Simulation summary

[rev-vdW-DF2//r2SCAN+rVV10] bare Ru(0001), reaction C3H8N* + H2O → NMe3 + OH* at a full inhibitor layer of trimethylamine (bound by NMe3 → C3H8N* + ½ H2; 3.2 per nm²), 1.57 nm² cell (remark: r2SCAN+rVV10 missed its lab check on layers' densities and losses): TS energy relative to separated reactants = 0.49 eV, adsorbed-product state energy with respect to the isolated reactants = -0.30 eV, net reaction energy with reactants and products at infinite separation = 0.45 eV, net reaction energy with reactants and products at infinite separation and the surface annealed = 0.16 eV, byproduct desorption energy, E_des = 0.75 eV
[rev-vdW-DF2//r2SCAN+rVV10] bare Cu(111), reaction [C4H9S]* + SiH2(NEt2)2 → NEt2* + [C4H9S]SiH2(NEt2) (SiH2(NEt2)2 = bis(diethylamino)silane) at a full inhibitor layer of butanethiol (bound by BuSH → C4H9S* + ½ H2; 6.1 per nm²), 1.48 nm² cell (remark: not checked against measurements; a surface atom is drawn up, over an unknown barrier; from a constrained structure, not a true saddle): TS energy relative to separated reactants = 2.79 eV, surface reaction barrier starting from the adsorbed state = 3.23 eV
[HSE06-D3(BJ)//r2SCAN+rVV10] amorphous HfO2 with 6.7 OH per nm², reaction [C2H2N3]* + HfCl4 → Cl* + [C2H2N3]HfCl3* at a full inhibitor layer of 1,2,4-triazole (bound by triazole + OH* → C2H2N3* + H2O; 4.2 per nm²), 1.19 nm² cell (remark: not checked against measurements; from a constrained structure, not a true saddle; one patch of a glass that a learned potential made): TS energy relative to separated reactants = -1.22 eV, surface reaction barrier starting from the adsorbed state = 0.31 eV
[optB88-vdW//r2SCAN+rVV10] bare (110) face of tungsten, reaction HfCp2Cl2 → C10H9Cl2Hf* + H* (by C-H scission; HfCp2Cl2 = dichlorobis(cyclopentadienyl)hafnium) at a full inhibitor layer of aniline (bound by aniline → C6H6N* + ½ H2; 2.7 per nm²), less one molecule per cell,, 1.48 nm² cell (remark: not checked against measurements): TS energy relative to separated reactants = -0.66 eV, surface reaction barrier starting from the adsorbed state = 0.48 eV, increase in TS energy caused by the inhibitor, relative to the uninhibited surface, each at its best site = 0.88 eV, adsorbed-product state energy with respect to the isolated reactants = -1.50 eV
[HSE06-D3(BJ)//r2SCAN+rVV10] amorphous SiO2 with 4.1 OH per 100 Å² of surface, reaction O-[C4H12NSi]* + Mo(NMe2)4 → O-Mo(NMe2)3* + [C4H12NSi]NMe2 (Mo(NMe2)4 = tetrakis(dimethylamido)molybdenum) at a full inhibitor layer of bis(dimethylamino)dimethylsilane (bound by SiMe2(NMe2)2 + H* → SiC4H12N* + C2H7N; 2.1 per nm²), less one molecule per cell,, 1.45 nm² cell (remark: not checked against measurements; an unconfirmed saddle; one patch of a glass that a learned potential made; the reference layer relaxed to a lower form; the slab has a lower form): TS energy relative to separated reactants = 1.44 eV, surface reaction barrier starting from the adsorbed state = 2.28 eV
[optB88-vdW//r2SCAN+rVV10] pristine (100) surface of TiN, reaction LaCp3 → La(C5H5)2* + C5H5* (LaCp3 = tris(cyclopentadienyl)lanthanum) at a full inhibitor layer of butanethiol (bound by BuSH → C4H9S* + ½ H2; 5.6 per nm²), 1.78 nm² cell (remark: not checked against measurements; a surface atom is drawn up, over an unknown barrier; its electronic state is in doubt; the inhibitors move aside, over an unknown barrier; the reference layer relaxed to a lower form; the top may be a constrained point on the way into the layer): TS energy relative to separated reactants = 8.04 eV, increase in TS energy caused by the inhibitor, relative to the uninhibited surface, each at its best site = 8.87 eV